First-principles data

At the DFT-HSE06 level, Zn3Ge7P6 (#217) shows a strongest Raman line above 50 cm⁻¹ in HSE06 of 392 cm⁻¹, a scattering efficiency of the strongest Raman line above 50 cm⁻¹ in HSE06 of 2719.2 10⁻⁹ per cm and steradian, a scattering efficiency of all the Raman lines above 50 cm⁻¹, longitudinal ones aside, in HSE06 of 10701.5 10⁻⁹ per cm and steradian, a share of the strongest Raman line in the spectrum's area, in HSE06 of 25 % and a highest vibration at Γ, without the longitudinal shift, in HSE06 of 392 cm⁻¹. According to DFT-HSE06, Al2O3 (alumina) (#15) (remark: with a line 72% as strong at 372 cm⁻¹) has a strongest Raman line above 50 cm⁻¹ in HSE06 of 318 cm⁻¹. At the DFT-HSE06 level, Rh2O3(III)-type indium oxide (remark: with a line 76% as strong at 63 cm⁻¹) shows a strongest Raman line above 50 cm⁻¹ in HSE06 of 171 cm⁻¹. At the DFT-HSE06 level, KCuZnTiSe3S (#40) shows a strongest Raman line above 50 cm⁻¹ in HSE06 of 270 cm⁻¹, a scattering efficiency of the strongest Raman line above 50 cm⁻¹ in HSE06 of 654.0 10⁻⁹ per cm and steradian, a scattering efficiency of all the Raman lines above 50 cm⁻¹, longitudinal ones aside, in HSE06 of 2534.8 10⁻⁹ per cm and steradian, a share of the strongest Raman line in the spectrum's area, in HSE06 of 26 % and a highest vibration at Γ, without the longitudinal shift, in HSE06 of 407 cm⁻¹.